crystal  system  method  remark  energy of the passivation reaction with respect to free Br$_{2}$ molecules, for a Fermi level at the center of the Si bandgap (negative values exothermic) [eV]  ΔE$_{pass}$ (from HBr, 1/2 H$_{2}$ released, E$_{F}$ at Si midgap, negative if exothermic) [eV]
N_2O≡Si• dangling bond with added Br, near the Si$_{4}$O$_{5}$N$_{2}$/Si(001) interface  z = 4.1 Å into amorphous Si$_{4}$O$_{5}$N$_{2}$, with z = 0 at interface 1  r²SCAN  one site in one model; the site was built around H, so may be tight; a lower structure may be missing; not checked against measurements  -0.31  0.22